formula & system & functional & remark & ⁷¹Ga quadrupole coupling constant (C_Q) [MHz] & ηQ \\
\hline
glassy InGaZnO4 & Ga atom (neighbours O at 1.82, 1.87 and 1.91 Å; H at 1.57 Å; nearest metal In at 2.91 Å; 1.57 Å from the defect) at interstitial H (charge -1; as H on metal; nearest metals Ga at 1.6 Å, In at 2.1 Å, In at 2.7 Å, Zn at 3.3 Å and In at 3.4 Å) & LAK on r2SCAN geometries & such values missed their lab check; a learned potential made the glass; usually not the lowest form at this charge & 21.7 & 0.54 \\